Computed values

Formula, Space group, Method, Remark, Formation energy from the elements [eV/atom]
ordered Mg₀.₄Zn₀.₆S₀.₂Te₀.₈, R3m, LDA, doubtful: it includes the strain energy of another functional's geometry, -0.5
CaPt₄O₈, R3̄m, LDA, doubtful: it includes the strain energy of another functional's geometry, -1.1
MgCd₃Zn₂Te₆, P3m1, HSE06, -, -0.7
B₄NAsSb₂, Amm2, r²SCAN, -, 0.5
ordered MoS₀.₅Se₀.₅Te, R3m, LDA, doubtful: it includes the strain energy of another functional's geometry, -0.6
InSbSTe2, Imm2, AM05, doubtful: it includes the strain energy of another functional's geometry, -0.1
SbIn₃O₆, P2₁/m, SevenNet-l3i5+D3(BJ) (machine-learned potential), -, -1.5
Ta₆CuC₃S₆, C2/m, PBEsol, -, -0.9
Sr₂Bi₂S₇, Imma, LDA, doubtful: it includes the strain energy of another functional's geometry, -0.9
Hf₃VN, Pm3̄m, r²SCAN+rVV10, -, -0.8
Zr₄CrAlN₂, P6̄m2, PBEsol, doubtful, -0.9
Ca2CdO3, Immm, HSE06, -, -2.4
Pd₉AuSn₂, P4/mmm, BLYP, doubtful: it includes the strain energy of another functional's geometry, -0.1
TiPt₆Sn, P4/mmm, PET-OMat-S (machine-learned potential), -, -0.6
ZnInGaSe₂Te₂, C2, LDA, doubtful: it includes the strain energy of another functional's geometry, -0.4
BaCa4Bi2O2, Pmm2, SevenNet-0+D3(BJ) (machine-learned potential), -, -1.8
CoPtNi2Si5, Imm2, LDA, doubtful: it includes the strain energy of another functional's geometry, -0.5
ordered Mg₂Ir₂GaSi₀.₅Ge₀.₅, I4mm, r²SCAN, -, -0.5
Ta₃Cr₇FeAl, P3m1, HSE06, doubtful: it includes the strain energy of another functional's geometry, 0.6
CsLaSTe, R3m, LDA, doubtful: it includes the strain energy of another functional's geometry, -1.7
RuCu₃Al₆, P3m1, LAK, doubtful: the cell isn't fully relaxed, -0.3
MnAl₆Si₂, P6̄2m, WC, -, -0.1
ordered Hf₀.₅Ti₀.₅Sn₂Al₃, I4̄2m, HSE06, -, -0.2
LiLa₂RuO₆, P2₁/c, r²SCAN, -, -2.8